MgPd3Au4 (C222)
functional: DFT-r2SCAN
average Bader charge of Mg: 1.64 e
average Bader charge of Pd: -0.17 e
average Bader charge of Au: -0.28 e

HfRu3Ga2 (P-3m1)
functional: DFT-r2SCAN
elastic stiffness constant C11: 365 GPa
elastic stiffness constant C12: 149 GPa
elastic stiffness constant C13: 141 GPa
elastic stiffness constant C33: 390 GPa
elastic stiffness constant C44: 88.5 GPa
elastic stiffness constant C14: 2.1 GPa

Sm5Ge3C (P63/mcm)
functional: DFT-r2SCAN
nearest-neighbour Sm–C distance: 2.55 Å
nearest-neighbour Sm–Ge distance: 3.09 Å

LaOs2Si2 (I4/mmm)
functional: DFT-r2SCAN
average Bader volume of La: 20.0 Å³
average Bader volume of Os: 21.8 Å³
average Bader volume of Si: 13.1 Å³

SnBi (C2/m)
functional: r²SCAN+rVV10
unscreened Drude ħω_p: 8.65 eV
lowest principal unscreened plasma frequency: 8.21 eV
lowest-energy plasmon: 14.03 eV
plasmonic quality factor −ε1/ε2 at 633 nm: 2.0
percentage of solar radiation absorbed by an opaque slab: 13 %
VLT (10 nm film): 18 %

Sr2GaAlTe5 (Cmc21)
functional: r²SCAN+rVV10
average Bader volume of Sr: 20.6 Å³
average Bader volume of Ga: 17.1 Å³
average Bader volume of Al: 9.3 Å³
average Bader volume of Te: 43.3 Å³

Cu2AuGaS4 (I-42m)
functional: DFT-r2SCAN
shear modulus G: 14.5 GPa
elastic modulus: 41.3 GPa
Poisson's coefficient ν: 0.42
theoretical density: 5.67 g/cm³
bulk modulus B: 85.0 GPa
universal anisotropy index (5G_V/GR + KV/KR − 6): 7.6

Ca3Pt7Zn2 (R-3m)
functional: DFT-r2SCAN
Zn-site Vzz: -8.16 ×10²¹ V/m²
zinc electric field gradient (EFG) asymmetry parameter: 0.00
size of the Zn NMR quadrupolar coupling CQ: 24.1 MHz
highest-frequency Zn NQR line: 7.22 MHz

RbHgTlTe (F-43m)
functional: r²SCAN+rVV10
average Bader volume of Rb: 25.6 Å³
average Bader volume of Hg: 35.1 Å³
average Bader volume of Tl: 32.0 Å³
average Bader volume of Te: 45.6 Å³

La2RhIrGa (P4/nmm)
functional: DFT-r2SCAN
incompressibility: 79 GPa

CrNb2Te4 (C2/m)
functional: DFT-r2SCAN
remark: metallic, and in good metals electrons carry most of the heat
Pugh ratio (K/G): 1.80
longitudinal sound velocity: 3.90 km s⁻¹
speed of sound (transverse waves): 2.20 km s⁻¹
average sound velocity: 2.45 km s⁻¹
θ_Debye: 251 K
minimum lattice contribution to the thermal conductivity: 0.55 W/m-K

La2CuAu3Al4 (P-4m2)
functional: DFT-r2SCAN
resistivity × MFP, worst axis: 22.9 ×10⁻¹⁶ Ω m²

Na5EuTaAs4 (Cc)
functional: r²SCAN+rVV10
spin splitting between the valence band edges: 1.03 eV
conduction band edge splitting ΔEc between spin channels: 0.27 eV

Y4InTe2Se (P2/m)
functional: r²SCAN+rVV10
volume per atom: 28.0 Å3/atom

CaRh12B6 (R-3m)
functional: DFT-r2SCAN
real part of the dielectric constant at a wavelength of 633 nm: -5.3
imaginary part of the dielectric function at 633 nm: 23

Ta3IrAl2C (Fd-3m)
functional: DFT-r2SCAN
wavelength at the reflectance minimum: 520 nm
reflectivity at the bottom of the spectral dip: 48 %